Simulation summary

Crystal & Space group & System & Functional & Remark & Result \\
\hline
SnSi$_3$CGe$_3$ & No. 8 & -1.5% biaxial strain parallel to (001) & PBE & - & total energy per atom referenced to zero strain 4.959 meV per atom; avg. in-plane stress (+ = tension) -2.655 GPa \\
HgZnS$_2$ & No. 156 & -3.6% biaxial strain parallel to (0001) & PBE+U & - & total energy per atom referenced to zero strain 19.87 meV per atom; avg. in-plane stress (+ = tension) -3.737 GPa \\
Cd2SiMoO7 & Cm & -2% uniaxial strain along [010] & PBEsol & - & total energy per atom referenced to zero strain 0.998 meV per atom; applied uniaxial stress (σ > 0 for tension) -0.966 GPa \\
Ba$_3$SrZr$_2$O$_8$ & No. 38 & +1.5% [001] uniaxial strain & SevenNet-l3i5 (machine-learned potential) & - & total energy per atom referenced to zero strain 1.814 meV per atom; applied uniaxial stress (σ > 0 for tension) 2.216 GPa \\
Cd2SeTe & R3m & +1% biaxial strain in the (0001) plane & PBE & - & total energy per atom referenced to zero strain 1.411 meV per atom; avg. in-plane stress (+ = tension) 0.682 GPa \\
Ru$_2$Ir$_2$Co & No. 160 & [0001] axis strained by +4.5%, remaining dimensions unchanged & PET-OMat-S (machine-learned potential) & - & total energy per atom referenced to zero strain 41.39 meV per atom; applied uniaxial stress (σ > 0 for tension) 20.18 GPa \\
GeSi$_3$O$_8$ & No. 12 & -3% biaxial strain parallel to (100) & PBE & doubtful & total energy per atom referenced to zero strain 25.51 meV per atom \\
GdScO$_3$ & No. 62 & -0.8% [010] uniaxial strain & PET-OMat-S (machine-learned potential) & - & total energy per atom referenced to zero strain 0.389 meV per atom; applied uniaxial stress (σ > 0 for tension) -1.271 GPa \\
TaMo$_2$ & No. 69 & +1.5% equibiaxial strain in (001), other strain components zero & MACE-MPA-0 (machine-learned potential) & - & total energy per atom referenced to zero strain 14.18 meV per atom; avg. in-plane stress (+ = tension) 8.639 GPa \\
Sn2BiSb3Te8 & Cm & +1.5% biaxial strain in the (100) plane & rev-vdW-DF2 & - & total energy per atom referenced to zero strain 2.855 meV per atom; avg. in-plane stress (+ = tension) 0.914 GPa \\
TaNb$_4$N$_5$ & No. 187 & +1% [11-20] uniaxial strain & r²SCAN & - & total energy per atom referenced to zero strain 1.583 meV per atom; applied uniaxial stress (σ > 0 for tension) 4.985 GPa \\
TaMoCo$_6$ & No. 123 & +3% biaxial strain parallel to (001) & MACE-MPA-0 (machine-learned potential) & - & total energy per atom referenced to zero strain 20.84 meV per atom; avg. in-plane stress (+ = tension) 8.453 GPa \\